Computed values

Compound & Space group & Theory & Result \\
\hline
TiPdZn & P63/mmc, no. 194 & r2SCAN & resistivity times mean free path along worst axis 21.1 ×10⁻¹⁶ Ω m² \\
Mg2Ir3Ge & R-3m, no. 166 & r2SCAN & absorption of a small sphere in water (400 to 700 nm) 15 μm²/μm³; absorption of a small sphere in water (700 to 1350 nm) 4.4 μm²/μm³ \\
MgMnRu2C & P4/mmm & r2SCAN & unscreened plasma energy of free electrons 3.13 eV; lowest plasmon 15.95 eV; sunlight absorbed by an opaque piece 44 %; daylight through a 10 nm film 27 %; mean interband ε2 from 800 to 2500 nm 36 \\
NiPdIO6 & P42nm, no. 102 & r2SCAN & sizes of spin moments (with spin-orbit coupling, Ni) 1.51 μB; sizes of spin moments (with spin-orbit coupling, Pd) 0.22 μB; net spin moment (with spin-orbit coupling) 1.25 μB per formula unit \\
CaAu10Al2 & Fmmm & r2SCAN & mean Bader basin volume (Ca) 13.8 Å³; mean Bader basin volume (Au) 21.9 Å³; mean Bader basin volume (Al) 5.5 Å³ \\
GaTa2V2Se8 & Imm2 & r2SCAN & elastic constant (C44) 44.4 GPa; elastic constant (C55) 45.8 GPa; elastic constant (C66) 33.3 GPa \\
C12H5Cl2N5O7 & P-1, no. 2 & r²SCAN+rVV10 & distance to the next valence band 0.06 eV \\
Fr2Rh3S4 & Fmmm & HSE06 & calculated least direct gap 1.94 eV \\
FeRh9Ir2 & P4/mmm, no. 123 & r2SCAN & states at Fermi level with spin-orbit coupling 1.02 per eV per atom; cohesive energy with spin-orbit coupling 5.43 eV/atom \\
Rb2Cu(CO3)2 & Fdd2, no. 43 & r²SCAN+U & volume 15.5 Å³/atom \\
K4Y3PuSe8 & R-3m & r²SCAN+rVV10 & electrons per atom (filled shells, K 3p) 6.0; band centre from the valence band top (filled shells, K 3p) -13.98 eV; electrons per atom (filled shells, Y 4d) 1.7; electrons per atom (filled shells, Pu 6d) 2.1; electrons per atom (filled shells, Pu 5f) 5.3; band centre from the valence band top (filled shells, Pu 5f) -0.56 eV \\
La3RhO6 & R-3, no. 148 & r2SCAN & mean Bader charge (La) 2.10 e; mean Bader charge (Rh) 1.27 e; mean Bader charge (O) -1.26 e \\